Crystal	Space group	Case	Functional	Remark	Result
CH3CH2CH2CH2(ads) on HfSi(210) (Si-term., b < c < a)	-	-	rev-vdW-DF2	-	shortest C-Si distance (adsorbate C, surface Si) 1.97 Å; shortest C-Hf distance (adsorbate C, surface Hf) 2.81 Å; shortest H-Hf distance (adsorbate H, surface Hf) 2.22 Å; largest C-C bond length inside the adsorbate 1.54 Å
one adsorbed Ni atom on an Au(111) substrate	-	-	transition-state theory on PBEsol with r2SCAN+rVV10's prefactor	the same calculation in r2SCAN+rVV10 missed its lab check on barriers	hopping rate per path in the easiest direction at 25 °C 7.7e+09 s⁻¹; hopping rate per path in the easiest direction at 100 °C 2.6e+10 s⁻¹; hopping rate per path in the easiest direction at 250 °C 1e+11 s⁻¹
vapor-phase conversion of TaH2I3 and BH3 into TaH3I2 and BH2I by exchange of ligands	-	-	collision-limit rate theory on PW6B95-D3(BJ)//ωB97X-D3(BJ)	not checked against measurements; no saddle was found, and the real rate may be far lower; the pair may be trapped as a complex	base-10 logarithm of an upper limit to the limiting high-pressure rate constant k_∞ in cm³ molecule⁻¹ s⁻¹ at 100 °C -19.8; base-10 logarithm of an upper limit to the limiting high-pressure rate constant k_∞ in cm³ molecule⁻¹ s⁻¹ at 200 °C -17.1; base-10 logarithm of an upper limit to the limiting high-pressure rate constant k_∞ in cm³ molecule⁻¹ s⁻¹ at 300 °C -15.4; base-10 logarithm of an upper limit to the limiting high-pressure rate constant k_∞ in cm³ molecule⁻¹ s⁻¹ at 400 °C -14.1
palladium monosilicide (PdSi)	Pnma	cleavage on the (001) plane, MnP-type, b < a < c setting, stepped fracture surface in a 6.56 Å by 6.56 Å cell with a 116° angle between its edges	RPBE on rescaled r2SCAN geometries	not checked against measurements	ideal work of separation to form two relaxed surfaces in the most favorable configuration found with r2SCAN 1.98 J/m^2
gaseous Ni(OH)	-	name: hydroxonickel	G0W0@ωB97X-D3(BJ)//ωB97X-D3(BJ)	not checked against measurements	binding energy of occupied level 1, counted from the highest, with levels of like energy grouped 8.0 eV; binding energy of occupied level 2, counted from the highest, with levels of like energy grouped 9.0 eV; binding energy of occupied level 3, counted from the highest, with levels of like energy grouped 9.1 eV; binding energy of occupied level 4, counted from the highest, with levels of like energy grouped 9.4 eV; binding energy of occupied level 5, counted from the highest, with levels of like energy grouped 9.7 eV; binding energy of occupied level 6, counted from the highest, with levels of like energy grouped 9.8 eV
rock salt Al0.75Sc0.25N with compensating vacancies on 2.08% of the cation sites and compensating vacancies on 2.08% of the N sites	-	stress-free, one quasi-random Al35Sc12N47 cell	r2SCAN+rVV10	this method missed its lab check	energy difference from the wurtzite phase, E − E_wurtzite 119.0 meV per formula unit
β-gallium oxide	-	Ga-site Hg, charge 0, spin 1/2, on the Ga site with 6 O at a mean 2.00 Å, about C1 symmetry, nucleus: Ga with 6 O at 1.92 to 2.10 Å, 3.19 Å from the atom with the most spin	DD-PBE0 on HSE06 geometries	-	⁶⁹Ga quadrupolar coupling constant C_Q 14.2 MHz; ∫(ρ↑ − ρ↓) dV over the atom's Voronoi cell -0.003 electrons
amorphous GeS2	-	reaction Ge-S + HCl → Ge-Cl + H-S of one molecule with one Ge-S bond, at one 2.27 Å bond picked as typical, with the attacked Ge bonded to 4 S, and the leaving S to 2 Ge at an angle of 82° to the bond	r2SCAN on r2SCAN+rVV10 geometries	the same calculation in r2SCAN+rVV10 missed its lab check on reaction energies; a learned potential made the glass	energy change on reaction, starting from the free gas and the gas-free glass (negative when favoured) 0.15 eV
Pt_6 cluster on the hydroxylated (-111) surface of monoclinic HfO2 with 2.3 nm⁻² terminal OH and 2.3 nm⁻² bridging OH	-	lowest-energy non-flat-lying structure	r2SCAN+rVV10	-	min. d(Pt–Pt), intracluster 2.43 Å; shortest adsorbate–O(surface) distance 2.10 Å; q_B(cluster) -0.22 e; Hirshfeld-partitioned net spin moment on the supported cluster 0.0 μB; adhesion energy relative to the free cluster frozen in its supported geometry (positive = bound) 7.72 eV
a-InGaZnO (In:Ga:Zn = 3:1:2)	-	O atom (bonded to 1 In, 1 Ga and 1 Zn; 3.28 Å from the defect) at an O vacancy holding one H (charge -1; as H on metal; the missing O was bonded to 1 In, 1 Ga and 2 Zn; nearest metals Ga at 2.0 Å, Zn at 2.1 Å, Zn at 2.1 Å, In at 2.5 Å and Ga at 3.3 Å)	r2SCAN	such values missed their lab check; a learned potential made the glass; it may ionize in a larger cell; metals trap two of the electrons, and in HSE06 such forms are almost never as stable as charge +1	C_Q (e²qQ/h) of ¹⁷O 3.24 MHz; asymmetry parameter of the nuclear quadrupole interaction 0.71
tetragonal SrTiO3	I4/mcm	Re on Ti's site, charge +2, spin 1/2, about C1 symmetry, nucleus: Re with 6 O at 1.84 to 1.96 Å, part of the defect and with the most spin	DD-PBE0 on HSE06 geometries	some of the distortion may be the host's own	∫(ρ↑ − ρ↓) dV over the atom's Voronoi cell 0.628 electrons
reaction IrO(Cp)* → Ir(Cp)* + O* on Ir(100)	-	-	harmonic transition-state theory on optB88-vdW//rev-vdW-DF2	the same calculation in rev-vdW-DF2 missed its lab check on barriers	log10 of the backward rate constant in site⁻¹ s⁻¹ at 300 °C and unit coverages 3.7